vacant O site in amorphous InGaZnO4 (3 K/ps quench), averaged across sites
functional: r²SCAN
remark: a learned potential made the glass; not checked against measurements
lowest single-hop migration barrier of the vacancy in charge state +2: 0.72 eV

interstitial H in amorphous In-Hf-Zn oxide (In:Hf:Zn = 3:1:2), mean over 3 sites with 2 In + 1 Hf around the hydroxyl's O
functional: HSE
remark: a learned potential made the glass; not checked against measurements
minimum activation energy for a single proton jump to another O, charge state +1: 0.73 eV

an interstitial N2 molecule in amorphous In-Ga-Zn oxide (In:Ga:Zn = 1:2:1), mean over sites beside voids
functional: r²SCAN
remark: a learned potential made the glass; not checked against measurements; a lower hop is often missed; one hop doesn't show how mobile it is
lowest single-jump migration energy E_m of N2 (charge 0): 2.06 eV

H interstitial in amorphous In-Sn-Zn-O (In:Sn:Zn = 4:1:1), averaged across sites
functional: HSE06 (relaxed in HSE06)
remark: a learned potential made the glass; not checked against measurements
minimum activation energy for a single proton jump to another O, charge state +1: 0.57 eV

interstitial H in amorphous In-Mg oxide (In:Mg = 5:1), mean over 5 sites with 2 In + 1 Mg around the hydroxyl's O
functional: HSE
remark: a learned potential made the glass; not checked against measurements
minimum activation energy for a single proton jump to another O, charge state +1: 0.60 eV

molecular O2 interstitial defect in amorphous InGaO (In/Ga = 1/1), averaged over void-adjacent sites
functional: HISS
remark: a learned potential made the glass; not checked against measurements; only 4 of 8 sites gave a value; it may sooner change its charge at most sites; a lower hop is often missed; one hop doesn't show how mobile it is; the sites that gave a value needn't be typical
lowest single-jump migration energy E_m of O2 (charge 0): 2.80 eV